Calculated properties

Calculations on a surface Si atom (bonded to 3 Co, and to N of the adsorbate; 0.2 Å above the adsorbate-free surface's top heavy atom) beside intact adsorbed Ta(NMe2)5 on clean CoSi₂(111) surface with Si–Co–Si trilayer termination (coverage 0.91 per nm²) with PBEsol ΔSCF on r2SCAN+rVV10 geometries (remark: its lab check passed, but had no case like this; at best metastable, as a reacted form is lower) yield a Si 2p3/2 BE (vs. EF, one-point calibration to experiment) of 99.51 eV and a Si 2p3/2 CLS relative to the substrate component of -0.06 eV.

With r2SCAN meta-GGA, we obtain for Ni on La's site in hexagonal La2O3 in P-3m1 a nearest-neighbour Ni–O distance, charge state +3 of 1.87 angstrom, a nickel displacement from the lattice site in the +3 charge state of 0.78 angstrom, a nearest-neighbour Ni–O distance, charge state 0 of 1.79 angstrom, a nickel displacement from the lattice site in the 0 charge state of 1.07 angstrom, a nearest-neighbour Ni–O distance, charge state -1 of 2.00 angstrom and a nickel displacement from the lattice site in the -1 charge state of 0.75 angstrom.

With rev-vdW-DF2, we obtain for Al(C₂H₅)₃ on Al-terminated RuAl(100) with a preadsorbed C₂H₅ density of 4.7 × 10¹⁴ cm⁻² (1.07 nm² cell) an adsorbate net charge from Bader charge analysis of -0.02 e, an adsorption-induced work function change of 0.27 eV and a maximum harmonic vibrational wavenumber of the adsorbate of 2987 1/cm.

With r2SCAN + defect scattering theory, we obtain for a carbon interstitial defect (Cᵢ) in Al₂La in Fd3̄m (remark: not checked against measurements) a residual resistivity increase per at.% of defects, dilute limit of 34.5 μΩ cm per at.%.

With r2SCAN+rVV10, we obtain for the etch step *Ti + *OH + HF(g) → *Ti-F + H2O(g) (HF turning OH into H2O; once the site has reacted with 1 HF) on bare anatase TiO2(101) (1.16 nm² cell) a Ti-F separation at the saddle point (bond formed in the reaction) of 2.14 angstrom, an O-H separation at the saddle point (bond formed in the reaction) of 1.43 angstrom, a F-H separation at the saddle point (bond broken in the reaction) of 1.01 angstrom, a r‡(O-Ti), shorter of two cleaved bonds of 2.08 angstrom, an O-Ti interatomic distance at the saddle point, longer of two bonds the reaction breaks of 2.22 angstrom and a lower-bound estimate of the imaginary harmonic frequency at the transition state of 133 1/cm.

Calculations on the CCHCHO/Ru(0001) adsorption system with rev-vdW-DF2 (remark: this method missed its lab check) yield a ΔE_form with CH₄, H₂O and H₂ gases as the energy reference of 2.66 eV.

Calculations on the first transition state in the aqueous cleavage of the Si-O bond of Si(OH)3-OAl(OH)3⁻ (a cluster model of a silicate of Al) by F⁻ (3 further explicit waters, etchant at 1 mol/L, associative path; at this point: Si-F forms) with B3LYP-D4/C-PCM (remark: continuum solvation is poor at so high a charge) yield a distance between the central Si and the leaving O of 1.618 angstrom, an unsigned wavenumber of the imaginary mode of 160 1/cm, a Si-F distance (forming bond) of 2.068 angstrom and a forming bond–leaving group bond angle of 87 degrees.

Calculations on polar orthorhombic (space group No. 29) Hf₀.₅Zr₀.₅O₂ co-substituted with La (3.12% of cation sites) and Sc (3.12% of cation sites) plus compensating O-site vacancies (1.56% of O sites) (stress-free, one quasi-random Hf15Zr15LaScO63 cell, uniform polarization reversal with oxygen crossing the cation planes, through Pbcm) with r2SCAN+rVV10 (remark: this method missed its lab check; real films switch at far lower fields) yield an ideal coercive field from the steepest point of the switching energy profile, forward of 16.1 MV/cm and an intrinsic coercive field from the maximum slope of the switching path, backward of 16.4 MV/cm.

With B3LYP-D4/C-PCM, we obtain for the third transition state in the aqueous cleavage of the Si-N bond of Si(NH2)F2-N(SiH3)2 (a cluster model of silicon nitride) by water (3 further explicit waters, in pure water, associative path; at this point: Si-O forms) a distance between the central Si and the leaving N of 1.745 angstrom, an unsigned wavenumber of the imaginary mode of 59 1/cm, a Si-O distance (forming bond) of 2.978 angstrom and a forming bond–leaving group bond angle of 174 degrees.

Calculations on the complex formed by a substitutional fluorine impurity at the oxygen site and a substitutional arsenic impurity at the silicon site (FO–AsSi) in quartz (silicon dioxide) in P3₂21 (in its lowest form at each charge) with HSE06 hybrid DFT (remark: not checked against measurements) yield an ε(0/-2) − E_VBM at ΔV/V = -1.5% (hydrostatic) of 6.971 eV, an ε(0/-2) − E_VBM at ΔV/V = +1.5% (hydrostatic) of 7.006 eV, an ε(0/-2) − E_VBM at -2% biaxial (001) strain of 6.955 eV, a thermodynamic transition level (0/-2) relative to the valence band maximum, uniaxial stress along [100] giving -1% strain, energetically preferred orientation of 6.982 eV and a thermodynamic transition level (0/-2) relative to the valence band maximum, uniaxial stress along [100] giving +1% strain, energetically preferred orientation of 6.966 eV.

With DFT (PBEsol), we obtain for an aluminum vacancy (VAl) in PtAl in P2₁3 (remark: the same calculation in r2SCAN missed its lab check on diffusion in compounds) a migration barrier of 1.09 eV and an Ea of diffusion including the defect formation energy, stoichiometric compound at 300 °C of 2.91 eV.

Calculations on a Cl atom (bonded to Ta; Cl-Ta 2.27 Å) of intact adsorbed TaCl5 on clean (010) face of orthorhombic NiSi (Pnma, shortest axis b) (coverage 0.89 per nm²) with r2SCAN+rVV10 (remark: the thin slab distorts; the surface is metastable, as it has a lower form; at best metastable, as a reacted form is lower) yield a perpendicular height above the outermost heavy atom of the adsorbate-free substrate of 3.1 angstrom.

With scalar-relativistic Hartree-Fock, we obtain for a pair of neutral Fe and Mo atoms in vacuum (lowest electronic state found, relative to the separate atoms) (remark: not checked against measurements) an E_int at R = 1.2 Å of 41.83 eV, an E_int at R = 1.3 Å of 27.90 eV, an E_int at R = 1.4 Å of 20.01 eV, an E_int at R = 1.5 Å of 14.71 eV, an E_int at R = 1.6 Å of 10.99 eV and an E_int at R = 1.8 Å of 6.051 eV.

Calculations on a substitutional gallium impurity at the silicon site (GaSi) in β-silicon nitride (charge 0, spin 1/2, about Cs symmetry, nucleus: Si with 4 N at 1.68 to 1.76 Å, 3.48 Å from the atom with the most spin, mean of 2 alike) with DD-PBE0 on HSE06 geometries (remark: the isotropic part lacks core polarization) yield a ²⁹Si Fermi contact term of 4.61 MHz and an axial component b of the ²⁹Si hyperfine tensor (A∥ = a + 2b) of -0.37 MHz.

With RPBE//rev-vdW-DF2, we obtain for the decomposition of surface-bound BH₂ to surface-bound BH and hydrogen adatom on Rh(211) (remark: not checked against measurements) a reaction energy relative to isolated adsorbed species, without coadsorbate interactions of -0.35 eV.

With r2SCAN+rVV10, we obtain for Si₂H₆ on clean amorphous InGaZnO₄ (coverage 0.86 per nm², reacted: split into SiOH3 (with O from the surface, unbound) and SiH3 (on O), 1 Si-Si bond opened) (remark: not checked against measurements; one small patch, and a learned potential made the glass; other products may be lower) an adsorption energy with surface reaction, referenced to the gas-phase molecule (exothermic negative) of -2.55 eV.

With HSE06 (relaxed in HSE06), we obtain for hydrogen interstitial defect in a-In-Zn-O, In/Zn = 2/1 (168-atom sample no. 8) (remark: a learned potential made the glass; not checked against measurements; the RPA puts such levels lower in energy; corrected for the glass's own relaxation) a level depth EC − ε(+1/-1) with each charge at its own most stable site (charge -1 limited to the hydride form) of -1.31 eV and an energy separation EC − ET for the +1/-1 transition between the lowest-energy sites of the two charge states of -0.96 eV.

Calculations on one Ti atom on free-standing monolayer 1T-PtSe2 with one Se vacancy in the upper face (where it lands from below) with r2SCAN+rVV10 yield a Bader charge on the Ti atom of 1.36 e, a local magnetic moment on the Ti atom from Hirshfeld partitioning of 1.16 μB, a net spin moment of 4 μB, a nearest-neighbor Ti–Se distance of 2.37 angstrom and a nearest-neighbor Ti–Pt distance of 2.90 angstrom.

Calculations on the gas-phase dissociative electron attachment e⁻ + SnH2(thf) → SnH2⁻ + THF (thf: tetrahydrofuran) with PBE0-D3(BJ)//ωB97X-D3(BJ) (remark: not checked against measurements) yield a thermochemical onset at 0 K of -0.54 eV.

Calculations on a Ga atom (bonded to 4 O; 2.81 Å from the defect) at an O vacancy holding two H (charge +2; as one H on metal and a hydroxyl; the missing O was bonded to 3 Ga; nearest metals Ga at 1.6 Å, Ga at 2.0 Å, Ga at 2.3 Å, Zn at 3.1 Å and Ga at 3.2 Å) in non-crystalline Ga-Zn oxide of metal composition Ga:Zn = 2:1 with HSE06 on r2SCAN geometries (remark: such values missed their lab check; a learned potential made the glass) yield a C_Q (e²qQ/h) of ⁷¹Ga of -20.9 MHz.

Calculations on the reaction PH3(g) + H* → PH2* + H2(g) (exchange with a surface group; the two bonds swap partners) at a surface Si atom on H-terminated Si₀.₅Ge₀.₅(001)-(2×1), pseudomorphically strained to Si (−2.0%) (2.36 nm² cell) with r2SCAN+rVV10 (remark: one random arrangement of the alloy) yield a formed P-Si bond length in the final state (FS) of 2.27 angstrom.

Calculations on the Al(111) surface carrying 1.2 adsorbed oxygen atoms per nm², with no termination before adsorption (0.83 nm² cell) with r2SCAN+rVV10 (remark: from a provisional projection) yield an average back-bond ICOHP to Al before surface modification (bonds that stay intact, surface Al that receives 1 added O) of -1.97 eV and a final-state average ICOHP of the unbroken back bonds to Al of surface Al atoms having 1 added O neighbors of -1.69 eV.

Calculations on antipolar orthorhombic (Pbca) ZrO₂ co-doped with 12.5 cat.% In and 12.5 cat.% Nb (stress-free, one quasi-random Zr24In4Nb4O64 cell) with r2SCAN+rVV10 (remark: not checked against measurements) yield a calculated band gap (counting any defect levels) of 3.5 eV.

With scalar-relativistic PBE0, we obtain for a pair of neutral B and Na atoms in vacuum (lowest electronic state found, head-on collision, by centre-of-mass energy) (remark: not checked against measurements) a classical turning point at 1 eV of 1.726 angstrom, a classical turning point at 3 eV of 1.504 angstrom, a classical turning point at 10 eV of 1.156 angstrom, a classical turning point at 30 eV of 0.850 angstrom, a classical turning point at 100 eV of 0.602 angstrom and a classical turning point at 300 eV of 0.4159 angstrom.